monoclinic hafnium oxide (space group #14), point defect Ag$_{\mathrm{i}}$, charge 0, spin 1/2, about C1 symmetry, nucleus: Hf with 7 O at 2.06 to 2.27 Å and 1 Ag at 2.75 Å, 2.75 Å from the atom with the most spin
functional: PBEsol on HSE06 geometries
remark: this charge is never the stable one
Voronoi spin population of the atom: 0.109 electrons